First-principles data

Within r2SCAN with semicore states, an O atom (bonded to 2 In, 1 Ga and 1 Zn at 1.87 to 2.22 Å) in a-InGaZnO (In:Ga:Zn = 2:1:2) (undefected host, quenched structure no. 2) (remark: such values missed their lab check; a learned potential made the glass) is found to have a quadrupole coupling C_Q of ¹⁷O of -1.91 MHz.

An O atom (bonded to 2 In and 2 Ga at 1.87 to 2.50 Å) in a-InGaZnO (In:Ga:Zn = 1:1:2) (undefected host, quenched structure no. 1) was studied in HSE06 on r2SCAN geometries (remark: such values missed their lab check; a learned potential made the glass), where its quadrupole coupling C_Q of ¹⁷O equals 4.40 MHz.

An O atom (bonded to 1 In, 2 Ga and 1 Zn; 2.86 Å from the defect) at interstitial H (charge -1; as H on metal; nearest metals In at 1.8 Å, Zn at 2.7 Å, Zn at 2.7 Å, Ga at 2.9 Å and Ga at 3.3 Å) in amorphous InGaZnO4 of low density (5.24 g/cm³) was studied in LAK on r2SCAN geometries (remark: such values missed their lab check; a learned potential made the glass; usually not the lowest form at this charge), where its quadrupole coupling C_Q of ¹⁷O equals 3.60 MHz.

Within r2SCAN, an O atom (bonded to 3 In; to 4 In without the defect; 3.00 Å from the defect) at an O vacancy (charge +2; the missing O was bonded to 2 In and 1 Ga; nearest metals In at 2.0 Å, In at 2.2 Å, Ga at 2.3 Å, In at 3.6 Å and Zn at 3.8 Å) in a-InGaZnO (In:Ga:Zn = 10:1:1) (remark: such values missed their lab check; a learned potential made the glass; includes a lasting rearrangement of the glass) is found to have a quadrupole coupling C_Q of ¹⁷O of 5.18 MHz and a field-gradient asymmetry η of 0.67.

An O atom (bonded to 3 In and 1 Ga at 1.82 to 2.57 Å) in amorphous indium-gallium oxide (2:1 In:Ga) (undefected host, quenched structure no. 1) was studied in r2SCAN (remark: such values missed their lab check; a learned potential made the glass), where its quadrupole coupling C_Q of ¹⁷O equals 4.42 MHz and its field-gradient asymmetry η equals 0.48.

An O atom (bonded to 2 In and 1 Ga; 2.88 Å from the defect) at interstitial H (charge -1; as H on metal; nearest metals In at 1.8 Å, Ga at 2.7 Å, In at 2.8 Å, Ga at 2.9 Å and Ga at 3.1 Å) in amorphous In-Ga oxide (In:Ga = 1:1) was studied in LAK on r2SCAN geometries (remark: such values missed their lab check; a learned potential made the glass; usually not the lowest form at this charge), where its quadrupole coupling C_Q of ¹⁷O equals 5.30 MHz.

An O atom (bonded to 2 Ga and 1 Zn; 3.75 Å from the defect) at interstitial H (charge -1; as H on metal; nearest metals Zn at 1.9 Å, In at 1.9 Å, In at 2.1 Å, In at 3.2 Å and In at 3.3 Å) in a-InGaZnO (In:Ga:Zn = 2:2:1) was studied in r2SCAN (remark: such values missed their lab check; a learned potential made the glass; usually not the lowest form at this charge), where its quadrupole coupling C_Q of ¹⁷O equals 6.08 MHz and its field-gradient asymmetry η equals 0.61.

Within HSE06 on r2SCAN geometries, an O atom (bonded to 3 In and 1 Zn; 3.30 Å from the defect) at interstitial H (charge -1; as H on metal; nearest metals In at 1.8 Å, In at 2.0 Å, In at 2.4 Å, In at 3.2 Å and In at 3.6 Å) in amorphous In-Ga-Zn oxide (In:Ga:Zn = 4:1:1) (remark: such values missed their lab check; a learned potential made the glass; the structure isn't a minimum in HSE06; usually not the lowest form at this charge; includes a lasting rearrangement of the glass) is found to have a quadrupole coupling C_Q of ¹⁷O of 2.99 MHz.

An O atom (bonded to 1 In and 3 Zn; 3.95 Å from the defect) at interstitial H (charge -1; as a hydroxyl; nearest metals Zn at 2.4 Å, Zn at 2.5 Å, Ga at 2.5 Å, Ga at 2.8 Å and In at 3.2 Å) in amorphous In-Ga-Zn oxide (In:Ga:Zn = 1:1:4) was studied in r2SCAN (remark: such values missed their lab check; a learned potential made the glass; it may ionize in a larger cell; metals trap two of the electrons, and in HSE06 such forms are almost never as stable as charge +1; includes a lasting rearrangement of the glass), where its quadrupole coupling C_Q of ¹⁷O equals -1.69 MHz and its field-gradient asymmetry η equals 0.49.

An O atom (bonded to 1 In, 1 Ga and 1 Zn; 3.62 Å from the defect) at an O vacancy holding one H (charge -1; as H on metal; the missing O was bonded to 3 Ga and 1 Zn; nearest metals Ga at 2.0 Å, Ga at 2.2 Å, Ga at 2.4 Å, Zn at 2.4 Å and Ga at 3.0 Å) in a-InGaZnO (In:Ga:Zn = 1:3:2) was studied in LAK on r2SCAN geometries (remark: such values missed their lab check; a learned potential made the glass; it may ionize in a larger cell; metals trap two of the electrons, and in HSE06 such forms are almost never as stable as charge +1; includes a lasting rearrangement of the glass), where its quadrupole coupling C_Q of ¹⁷O equals 4.65 MHz.

An O atom (bonded to 2 In and 1 Zn; 2.83 Å from the defect) at an O vacancy holding one H (charge +1; as H on metal; the missing O was bonded to 2 In and 1 Ga; nearest metals In at 2.1 Å, In at 2.4 Å, Zn at 2.6 Å, Ga at 2.7 Å and Zn at 3.1 Å) in a-InGaZnO (In:Ga:Zn = 2:1:1) was studied in r2SCAN (remark: such values missed their lab check; a learned potential made the glass; the sign means little, as η is near 1), where its quadrupole coupling C_Q of ¹⁷O equals -5.46 MHz and its field-gradient asymmetry η equals 0.95.

An O atom (bonded to 3 Ga; 3.18 Å from the defect) at an O vacancy holding one H (charge -1; as H on metal; the missing O was bonded to 3 Ga; nearest metals Ga at 1.3 Å, Ga at 1.6 Å, Ga at 2.6 Å, Ga at 3.5 Å and Ga at 3.5 Å) in a-Ga2O3 was studied in r2SCAN (remark: such values missed their lab check; a learned potential made the glass; metals trap two of the electrons, and in HSE06 such forms are almost never as stable as charge +1; the sign means little, as η is near 1), where its quadrupole coupling C_Q of ¹⁷O equals 5.13 MHz and its field-gradient asymmetry η equals 0.96.

An O atom (bonded to 1 In and 3 Zn at 1.97 to 2.16 Å) (the higher in coupling of 2 such) in amorphous In-Zn oxide (In:Zn = 1:3) (defect-free, quenched sample 3) was studied in r2SCAN with semicore states (remark: such values missed their lab check; a learned potential made the glass), where its quadrupole coupling C_Q of ¹⁷O equals -1.21 MHz.

Within r2SCAN, an O atom (bonded to 2 In and 1 Ga; 3.47 Å from the defect) at an O vacancy (charge +2; the missing O was bonded to 3 In and 1 Ga; nearest metals Ga at 2.1 Å, In at 2.3 Å, In at 2.4 Å, In at 2.8 Å and Zn at 2.9 Å) in a-InGaZnO (In:Ga:Zn = 3:2:1) (remark: such values missed their lab check; a learned potential made the glass; includes a lasting rearrangement of the glass) is found to have a quadrupole coupling C_Q of ¹⁷O of 5.68 MHz and a field-gradient asymmetry η of 0.46.

Within LAK on r2SCAN geometries, an O atom (bonded to 2 In and 1 Zn; 3.69 Å from the defect) at an O vacancy (charge 0; the missing O was bonded to 1 In, 1 Ga and 1 Zn; nearest metals Ga at 1.7 Å, In at 1.8 Å, Zn at 2.5 Å, Zn at 3.3 Å and Zn at 3.5 Å) in a-InGaZnO (In:Ga:Zn = 1:3:6) (remark: such values missed their lab check; a learned potential made the glass) is found to have a quadrupole coupling C_Q of ¹⁷O of 4.28 MHz.

An O atom (bonded to 1 In and 3 Ga; to 2 In and 2 Ga without the defect; 2.14 Å from the defect) at an O vacancy (charge +2; the missing O was bonded to 1 In and 2 Ga; nearest metals In at 1.8 Å, Ga at 1.9 Å, Ga at 2.2 Å, Ga at 3.5 Å and Zn at 3.7 Å) in a-InGaZnO (In:Ga:Zn = 1:2:1) was studied in HSE06 on r2SCAN geometries (remark: such values missed their lab check; a learned potential made the glass; includes a lasting rearrangement of the glass), where its quadrupole coupling C_Q of ¹⁷O equals 3.23 MHz.